Computed values

- C15 Rh2Pu, neutral vacancy on the Pu sublattice, 24-atom cell: DFT-PBEsol density of states within about 0.4 eV of the Fermi energy 2.176 states/eV per atom, spin polarisation near the Fermi level 77.18 %, net magnetic moment of the simulation cell (spin only) 31.16 Bohr magnetons, largest on-site spin moment 4.692 Bohr magnetons
- K3TiTa2O9 [P-3m1], neutral Ti-on-K antisite (site 1 of 2), 30-atom cell, from the pure elements: SOGGA11 (remark: doubtful: it includes the strain energy of another functional's geometry) formation energy -4.72 eV
- Mg5Zn4Al4 [I4/m], (101) surface, 3.8 Å film: DFT-PBEsol specific surface energy 1.01 J/m^2
- In2Si2O7 [C2/m], Se substituting for Si, 1 in 6: TM calculated maximum gap around the Fermi energy 2.479 eV, calculated E_gap (HOMO-LUMO) 2.479 eV
- rhombohedral Sr3BaLiB3N6 [R-3m, No. 166]: DFT-PBEsol enthalpy of formation -1.15 eV per atom
- BaCuMnSe3 [Cmcm], (110) surface, 7.6 Å film: DFT-PBEsol density of states within about 0.2 eV of the Fermi energy 0.299 states/eV per atom, spin polarisation near the Fermi level 99.42 %, largest on-site spin moment 3.738 Bohr magnetons
- monoclinic TiHf3N4 [C2/m, No. 12]: DFT-PBEsol density of states within about 0.4 eV of the Fermi energy 0.353 states/eV per atom
- LuH2O2Cl [P21/m], (010) surface, 6.9 Å film: SCAN+rVV10 VBM depth below vacuum 7.53 eV